Computed values

Y-Co-Sn compound YCoSn (space group P-62m, hexagonal), double counting: fixed, bands: r2scan, kelvin: 600 | r2SCAN+DMFT at 600 K with a fixed double counting, paramagnetic, with an assumed rate for phonons (remark: with mostly assumed scattering) | DMFT resistivity at 600 K: 94 uOhm cm | thermopower at 600 K from DMFT: -20 uV/K
iron gallium telluride (space group P63/mmc, hexagonal), double counting: fixed, bands: r2scan, kelvin: 600 | r2SCAN+DMFT at 600 K with a fixed double counting, paramagnetic, with an assumed rate for phonons | DMFT resistivity at 600 K: 297 uOhm cm | S(600 K) from paramagnetic DMFT: -14 uV/K